## MFM capacitor at V = 0 (film: Pca21 Hf0.5Zr0.5O2 (111), both electrodes: Ru (0001)), 6 cation planes thick, ordered alloy, hcp Ru strained to fit the film, abrupt single-domain model, polarization counted from cubic fluorite, with Nb in place of all the outermost cations and 1/2 O added for each outermost cation at its top interface, polarized toward the top interface
HSE06 band edges on the r2SCAN+rVV10 line-up results
remark: this method missed its lab check; the film became distorted at an interface
electron Schottky barrier height with polarization pointing away from the interface: 2.35 eV
electron SBH at the interface on the head side of the polarization vector: 2.21 eV
p-type SBH (polarization away from the interface): 3.46 eV
hole barrier Φ_h at the interface with positive bound polarization charge: 3.60 eV

## amorphous 2:1:2 indium-gallium-zinc oxide, O atom (bonded to 2 In and 2 Zn at 1.94 to 2.20 Å), defect-free, quenched sample 3
r²SCAN results
remark: such values missed their lab check; a learned potential made the glass
C_Q (e²qQ/h) of ¹⁷O: -0.79 MHz
EFG asymmetry parameter η: 0.36

## monoclinic HfZrO4 (space group Pc), Sb(Hf), an ordered alloy, in its lowest form at each charge
HSE06 results
remark: not checked against measurements
ε(+1/-1) − E_VBM at ΔV/V = -1.5% (hydrostatic): 3.353 eV
ε(+1/-1) − E_VBM at ΔV/V = +1.5% (hydrostatic): 3.195 eV
(+1/-1) charge transition level above the VBM at -2% biaxial strain in the (001) plane: 3.449 eV
(+1/-1) charge transition level above the VBM at +2% biaxial strain in the (001) plane: 3.166 eV
ε(+1/-1) − E_VBM under [100] uniaxial stress at -1% strain: 3.249 eV
ε(+1/-1) − E_VBM under [100] uniaxial stress at +1% strain: 3.283 eV

## PSG with a 1:8 P:Si atomic ratio (modeled as Si32P4O74), one triplet O2 molecule, at one cell's lowest site, centred 2.97 Å from the nearest atom of the undisturbed glass, closest contact O to O 2.89 Å
PBE0-D3(BJ) on r2SCAN+rVV10 geometries results
remark: not checked against measurements; the glass is a bond-switching model; the search can miss sites where the gas takes an electron or reacts
solution energy (relative to the free gas, negative if bound): -0.18 eV

## densified amorphous SiO2, one CO2 molecule, at one cell's bottleneck, in a ring of 8 Si and 8 O atoms, centred 2.11 Å from the nearest atom of the undisturbed glass, closest contact C to O 2.43 Å
r2SCAN+rVV10 results
remark: not checked against measurements; the glass is a bond-switching model; a lower path may be missing
permeation activation energy E_P (maximum along the most favorable pathway through the glass, measured from the free gas): 2.24 eV
energy barrier for diffusion along the easiest path through the glass (highest point minus lowest-energy site): 2.47 eV
zero-point energy correction to the permeation barrier: 0.06 eV

## the gas-phase dissociative electron attachment e⁻ + SiH2(tBu) → SiH(tBu) + H⁻
B2GP-PLYP-D3(BJ)//ωB97X-D3(BJ) results
remark: not checked against measurements
E_th (thermochemical, 0 K): 2.41 eV

## doubly H-occupied O vacancy in amorphous gallium zinc oxide (Ga/Zn = 1/5), mean over sites, Fermi level at the conduction band minimum, against ½O2 and ½H2
HISS results
remark: a learned potential made the glass; not checked against measurements
E_f (q = +2): 4.22 eV
E_f (q = 0): 3.55 eV

## CHCCHCCCHCO/Ru(10-11)
RPBE//rev-vdW-DF2 results
remark: the same calculation in rev-vdW-DF2 missed its lab check
formation energy E_f with respect to gaseous CH4, H2O and H2: 8.94 eV

## cubic TiN (space group Fm-3m), molybdenum diffusion via vacancies, on Ti's site, paired with a vacancy of Ti
r²SCAN results
Bader charge on Mo in the most stable configuration: 1.45 e
μ(Mo) in the lowest-energy state: 0.0 μB
ground-state relaxation volume: -2.0 Å³
d_min(Mo-N) in the lowest-energy configuration: 2.15 Å

## a-InZnO (In:Zn = 1:3), Zn atom (bonded to 4 O at 1.98 to 2.13 Å), defect-free, quenched sample 4
LAK on r2SCAN geometries results
remark: such values missed their lab check; a learned potential made the glass
electric quadrupole interaction constant C_Q(⁶⁷Zn): -18.4 MHz

## CHC* on Ni(111), 0.85 nm² cell
RPBE//rev-vdW-DF2 results
remark: not checked against measurements; the surface itself rearranges
E_form per adsorbate (mean, 8.3 nm⁻², reference states CH4(g), H2(g)): 3.91 eV
E_form per adsorbate (mean, 9.4 nm⁻², reference states CH4(g), H2(g)): 4.31 eV

## amorphous 10:1:1 indium-gallium-zinc oxide, Ga atom (bonded to 4 O at 1.82 to 1.84 Å), defect-free, quenched sample 1
r2SCAN with semicore states results
remark: such values missed their lab check; a learned potential made the glass
⁷¹Ga NMR quadrupolar coupling parameter C_Q: -13.1 MHz

## single substitutional B impurity in the surface plane of Cu(100)
BEEF-vdW on rescaled rev-vdW-DF2 geometries results
remark: the same calculation in rev-vdW-DF2 missed its lab check on pure metals
E_form(B_Cu) with respect to BH3(g) − 3/2 H2(g) and solid Cu: 0.45 eV
E_seg (vs. equivalent site 5.4 Å deep, negative when this site is preferred): -0.59 eV

## interstitial Co in amorphous Si3N4, charge +1, mean over cells
DD-PBE0 on r2SCAN geometries results
remark: not checked against measurements; a learned potential made the glass; the guest binds to a flaw of the glass in some cells; a lower path may be missing
diffusion barrier for 10 Å of travel starting at the global-minimum site: 2.61 eV

## gaseous CI4, name: tetraiodomethane
ωB97X-D3(BJ) results
distance from central C to ligand I: 2.118 Å
smallest I–C–I bond angle: 109 deg
largest I–C–I bond angle: 110 deg

## free pair of neutral arsenic and rubidium atoms, lowest electronic state found, head-on collision, by centre-of-mass energy
scalar-relativistic MP2 results
remark: not checked against measurements
r_min at 1000 eV: 0.616 Å
r_min at 3000 eV: 0.4307 Å

## gaseous CoCp(CO)(N2), name: carbonyl(cyclopentadienyl)(dinitrogen)cobalt
PBE0-D3(BJ)//ωB97X-D3(BJ) results
remark: the double hybrid and the other functionals disagree; a ground state's spin is unsure
vertical ionization potential: 6.93 eV

## gas-phase dissociative ionization e⁻ + RhCp(OH2) → RhCp + H2O⁺ + 2 e⁻
PBE0-D3(BJ)//ωB97X-D3(BJ) results
remark: not checked against measurements
E_th (thermochemical, 0 K): 12.95 eV

## InGaZnO4 (amorphous), O atom (neighbours Ga at 1.86 Å (which has 4 O), Zn at 1.95 Å (4 O), In at 2.13 Å (6 O); 1.99 Å from the defect) at an O vacancy (charge +2; the missing O was bonded to 2 Ga and 1 Zn; nearest metals Ga at 2.1 Å, Zn at 2.2 Å, Ga at 2.6 Å, Zn at 3.0 Å and In at 3.2 Å), 1 eV broadening, energy scale calibrated to ZnO's measured peak
r2SCAN with half a core hole results
remark: not checked against measurements; a learned potential made the glass
O K-edge XANES peak height (absolute cross section, peak 1 of 4): 0.96 Mb
X-ray absorption cross-section σ at the 2nd of 4 O K-edge peaks: 1.12 Mb
absolute height of the 3rd of 4 oxygen K-edge absorption peaks: 0.73 Mb
O K-edge XAS intensity at the top of peak 4 of 4 (as a cross section): 0.58 Mb

## reaction RuI(CO)2(g) + e⁻ → RuI(CO)⁻(g) + CO⁺(g) + e⁻
r2SCAN-D4//ωB97X-D3(BJ) results
remark: not checked against measurements
E_th (thermochemical, 0 K): 13.65 eV

## Ti5Si3 (space group P63/mcm), Ag migration by the interstitial mechanism
optB86b-vdW on r2SCAN geometries results
remark: not checked against measurements
activation energy for migration in the [001] direction: 0.31 eV
E_m (3D): 3.33 eV
formation energy of the highest transition state for Ag migration, referenced to bulk Ag: 2.53 eV
E_int − E_min, with E_int for the true interstitial and E_min for the lowest-energy form, on a host site: 0.19 eV
E_m for the direct interstitial mechanism, solute never residing on a host site: 0.11 eV

## TiO2 (rutile), (100) film strained 50% of the way to the lattice of MoO2, space group Pnnm, the ideal rutile cell's axes
r2SCAN+rVV10 results
remark: not checked against measurements
unit cell parameter a: 4.562 Å
b: 4.716 Å
c: 2.866 Å
volume per formula unit: 30.82 Å³

## gas-phase dissociation Ir(Me-amd)2⁺ → Ir(Me-amd)⁺ + Me-amd, Me-amd: N,N'-dimethylacetamidinato
ωB97M-V//ωB97X-D3(BJ) results
remark: not checked against measurements; a ground state's spin is unsure
reaction energy for dissociation at 0 K: 5.05 eV

## an extra Al atom in amorphous Ta50N32O18, relaxed from the largest voids, mean over sites
PBEsol on r2SCAN geometries results
remark: the same calculation in r2SCAN missed its lab check; a learned potential made the glass; the glass settled further at some sites; single hops understate the barrier to diffusion
minimum migration energy for one hop: 0.92 eV
dissolution energy at the saddle point of the lowest-barrier hop, relative to bulk Al: 0.69 eV

## bare Cu2O(111), ordered monolayer of the thiol C2H6S (R-SH → RS* + H*, R = ethyl, H* on a surface anion), 4.84 molecules per nm², 3 per cell
r2SCAN+rVV10 on rev-vdW-DF2 geometries results
remark: not checked against measurements; a non-stoichiometric surface may be more stable; the molecules pull a cation off the surface, and may etch it
monolayer formation energy per molecule from the uncoated substrate and the vapor (negative values favorable): -1.94 eV

## vapor-phase elimination of atomic I from SiBrI2 to give SiBrI
ωB97M-V//ωB97X-D3(BJ) results
remark: not checked against measurements
bond dissociation energy D_0: 1.32 eV

## gaseous Pt(MeCp)Me, name: methyl(methylcyclopentadienyl)platinum
PBE0-D3(BJ)//ωB97X-D3(BJ) results
remark: a ground state's spin is unsure
singlet–triplet electronic energy gap (E_T − E_S): 0.16 eV

## the gas-phase dissociation MoEtCl4 → MoCl4 + C2H5
B2GP-PLYP-D3(BJ)//ωB97X-D3(BJ) results
remark: not checked against measurements
bond dissociation energy D_0: 1.07 eV

## adsorbed WBr5 + adsorbed Si → adsorbed WBr4 + adsorbed SiBr on Si-terminated tetragonal WSi2(112)
rev-vdW-DF2 results
remark: further bonds break past the saddle
d_TS(W-Br), breaking bond: 3.26 Å
Br–Si distance in the transition state, forming bond: 2.42 Å
TS imaginary mode frequency with a frozen slab (absolute value): 90 cm^-1
net Bader charge of the adsorbate at the transition state: -1.10 e
zero-point energy contribution to the forward activation barrier: 0.00 eV

## free pair of neutral sulfur and titanium atoms, lowest electronic state found, spin-unrestricted
scalar-relativistic r2SCAN results
number of spin-up minus spin-down electrons with the atoms 0.15 Å apart: 0.00
number of spin-up minus spin-down electrons with the atoms 0.2 Å apart: 0.00
number of spin-up minus spin-down electrons with the atoms 0.25 Å apart: 0.00
number of spin-up minus spin-down electrons with the atoms 0.3 Å apart: 2
number of spin-up minus spin-down electrons with the atoms 0.35 Å apart: 0.00
number of spin-up minus spin-down electrons with the atoms 0.4 Å apart: 0.00

## bare C54-TiSi2(001) slab, tetrakis(dimethylamido)hafnium adsorbed on a full inhibitor layer of butanethiol (bound by BuSH → C4H9S* + H*; 5.1 per nm²), less one molecule per cell,, 1.57 nm² cell
transition-state theory on optB88-vdW//r2SCAN+rVV10 results
remark: not checked against measurements; the slab has a lower form; with estimated vibrations
Arrhenius activation energy of molecular desorption at 250 °C: 0.91 eV
lg(k_des/s⁻¹), molecular desorption, T = 150 °C: 8.3
lg(k_des/s⁻¹), molecular desorption, T = 250 °C: 10.4
lg(k_des/s⁻¹), molecular desorption, T = 350 °C: 11.8

## aqueous cleavage of the Si-O bond of SiH(SiH3)2-OH (a cluster model of silicon) by HF with H3O⁺, 3 further explicit waters, etchant at 1 mol/L, its parts already together, associative path
r2SCAN-D4/SMD//B3LYP-D4 results
remark: this method missed its lab check; the change with temperature is unreliable
log10 of the per-bond transition state theory rate in s⁻¹ at 80 °C with 1 M preformed etchant complex: 4.8